Relaxed structures from a DFT study of the etch step (*O)3SiF + HF(g) → (*O)2SiF2 + *OH (HF breaking the Si-O back bond; biaxially strained by -2%) on α-cristobalite SiO2(101) with 4.9 single silanols per nm²

They can include metastable forms, forms that only their symmetry keeps from distorting, and reference structures, such as a clean host or a free molecule. Many lattices were held, and may come from another functional. Learned potentials proposed many of the starting structures, and made any amorphous part.

A slab (2 F, 16 H, 63 O and 32 Si atoms), relaxed in r2SCAN+rVV10 with the first 40 atoms held:
113
Lattice="12.5996 0 0 -2.0113 12.438 0 0 0 22.5" pbc="T T F"
H 6.938 2.757 6
H 3.285 5.867 6
H -0.367 8.976 6
H 8.58 12.086 6
H 1.695 0.18 6.474
H 10.642 3.29 6.474
H 6.989 6.399 6.474
H 3.337 9.509 6.474
O 5.743 1.08 7.332
O 2.09 4.19 7.332
O 11.037 7.299 7.332
O 7.385 10.409 7.332
Si 6.457 2.491 7.355
Si 2.805 5.601 7.355
Si -0.848 8.71 7.355
Si 8.099 11.82 7.355
Si 2.209 0.289 7.843
O 9.081 0.508 7.774
Si 11.156 3.398 7.843
O 5.428 3.617 7.774
Si 7.503 6.507 7.843
O 1.776 6.727 7.774
Si 3.85 9.617 7.843
O 10.723 9.836 7.774
O 0 2.76 7.898
O 8.947 5.869 7.898
O 5.294 8.979 7.898
O 1.641 12.088 7.898
Si 5.127 0.017 8.345
O 2.335 1.803 8.29
Si 1.474 3.126 8.345
O 11.282 4.912 8.29
Si 10.421 6.236 8.345
O 7.629 8.022 8.29
Si 6.769 9.345 8.345
O 3.977 11.131 8.29
O 7.649 2.526 8.414
O 3.997 5.635 8.414
O 0.344 8.745 8.414
O 9.291 11.854 8.414
Si 8.924 1.668 8.886
O 10.22 2.621 8.911
Si 5.274 4.778 8.886
O 6.568 5.73 8.912
Si 1.619 7.888 8.893
O 2.917 8.841 8.918
Si 10.562 10.998 8.884
O -0.734 11.944 8.916
O 5.152 0.656 9.833
O 1.506 3.77 9.827
O 10.446 6.905 9.815
O 6.775 9.99 9.824
O 8.716 1.069 10.372
O 5.074 4.163 10.368
O 1.41 7.314 10.389
O 10.306 10.423 10.369
O 0.065 2.052 11.202
Si 0.804 3.493 11.246
O 8.972 5.237 11.191
Si 9.739 6.663 11.239
O 5.462 8.177 11.24
Si 6.062 9.686 11.24
Si 4.481 0.412 11.269
O 1.807 11.376 11.313
O 3.334 1.533 11.532
O 4.838 10.727 11.476
O -0.247 4.674 11.562
O 8.698 7.85 11.558
H 4.013 10.291 11.725
Si 9.256 1.294 11.879
Si 5.605 4.304 11.894
Si 1.928 7.455 11.923
Si 10.856 10.565 11.884
O -0.294 9.864 11.984
O 10.676 0.563 12.109
O 7.059 3.628 12.093
O 3.377 6.773 12.093
O 9.517 2.86 12.199
Si 8.568 4.163 12.339
O 5.786 5.836 12.339
O -1.509 12.116 12.309
Si 12.199 1.019 12.365
O 1.917 3.518 12.43
O 10.871 6.686 12.4
Si 4.909 7.192 12.408
O 2.111 9.01 12.359
O 7.2 9.864 12.38
Si 1.192 10.343 12.411
O 5.552 0.627 12.45
Si 3.227 2.622 12.728
Si -0.448 5.763 12.749
Si 8.473 8.936 12.745
O 4.541 3.543 12.848
O 8.197 0.658 12.907
O 0.862 6.7 12.879
O 9.801 9.856 12.881
Si 6.736 0.444 13.505
O -0.231 1.759 13.813
O 8.738 4.858 13.801
O 4.997 7.887 13.859
O 1.262 10.988 13.89
H 0.988 11.905 14.01
O 2.977 1.817 14.137
O 11.762 4.99 14.131
O 8.082 8.174 14.129
H 0.626 1.649 14.246
H -0.516 4.084 14.231
H 9.642 4.847 14.156
H 5.875 8.105 14.202
F 4.635 11.496 14.235
H 8.404 7.272 14.252
F 6.479 1.529 14.628
H 3.631 1.959 14.829

A slab (2 F, 16 H, 63 O and 32 Si atoms), relaxed in r2SCAN+rVV10 with the first 40 atoms held:
113
Lattice="12.5996 0 0 -2.0113 12.438 0 0 0 22.5" pbc="T T F"
H 6.938 2.757 6
H 3.286 5.867 6
H -0.367 8.976 6
H 8.58 12.086 6
H 1.695 0.18 6.474
H 10.642 3.29 6.474
H 6.99 6.399 6.474
H 3.337 9.509 6.474
O 5.743 1.08 7.332
O 2.09 4.19 7.332
O 11.037 7.299 7.332
O 7.384 10.409 7.332
Si 6.457 2.491 7.355
Si 2.805 5.601 7.355
Si -0.848 8.71 7.355
Si 8.099 11.82 7.355
Si 2.209 0.289 7.843
O 9.081 0.508 7.774
Si 11.156 3.398 7.843
O 5.428 3.617 7.774
Si 7.503 6.508 7.843
O 1.776 6.727 7.774
Si 3.85 9.617 7.843
O 10.723 9.836 7.774
O 0 2.76 7.898
O 8.947 5.869 7.898
O 5.294 8.978 7.898
O 1.641 12.088 7.898
Si 5.127 0.017 8.345
O 2.335 1.803 8.29
Si 1.474 3.126 8.345
O 11.282 4.912 8.29
Si 10.421 6.236 8.345
O 7.63 8.022 8.29
Si 6.769 9.345 8.345
O 3.977 11.131 8.29
O 7.65 2.526 8.414
O 3.997 5.635 8.414
O 0.344 8.745 8.414
O 9.291 11.854 8.414
Si 8.925 1.669 8.887
O 10.221 2.622 8.912
Si 5.273 4.777 8.89
O 6.567 5.73 8.912
Si 1.618 7.888 8.89
O 2.915 8.845 8.924
Si 10.566 10.999 8.887
O -0.733 11.946 8.915
O 5.154 0.659 9.832
O 1.496 3.793 9.814
O 10.431 6.901 9.818
O 6.772 9.981 9.827
O 8.719 1.073 10.373
O 5.065 4.165 10.372
O 1.4 7.306 10.381
O 10.348 10.418 10.378
O 0.044 2.097 11.196
Si 0.781 3.539 11.23
O 8.933 5.257 11.208
Si 9.712 6.678 11.24
O 5.438 8.182 11.241
Si 6.044 9.69 11.24
Si 4.464 0.446 11.264
O 1.81 11.396 11.31
H 3.953 10.324 11.433
O 3.315 1.561 11.506
O -0.274 4.722 11.529
O 8.684 7.882 11.546
O 4.825 10.737 11.479
Si 9.239 1.304 11.887
Si 5.564 4.299 11.911
Si 1.913 7.45 11.914
Si 10.852 10.61 11.906
O 10.666 0.601 12.138
O 7.023 3.633 12.118
O 3.357 6.768 12.101
O -0.291 9.934 12.099
O 9.472 2.873 12.214
O 2.119 9.013 12.318
O -1.529 12.165 12.293
Si 12.189 1.072 12.375
O 1.901 3.596 12.401
Si 8.529 4.179 12.355
O 5.754 5.835 12.35
O 10.839 6.709 12.406
Si 4.888 7.195 12.412
O 7.173 9.883 12.384
Si 1.227 10.36 12.419
O 5.522 0.672 12.457
Si 3.162 2.636 12.721
Si -0.476 5.784 12.739
Si 8.458 8.963 12.739
O 8.177 0.625 12.888
O 4.495 3.534 12.851
O 0.831 6.73 12.876
O 9.777 9.894 12.879
Si 6.715 0.482 13.501
O -0.214 1.814 13.813
O 8.711 4.876 13.815
O 4.978 7.901 13.86
O 1.367 11.06 13.886
O 2.756 1.864 14.1
O 11.743 4.992 14.111
O 8.07 8.194 14.12
H 0.695 1.783 14.158
H -0.535 4.084 14.206
H 9.617 4.857 14.164
H 8.397 7.293 14.243
H 5.862 8.105 14.198
F 4.535 11.539 14.247
H 3.122 0.984 14.255
H 2.113 10.774 14.425
F 6.525 1.576 14.619
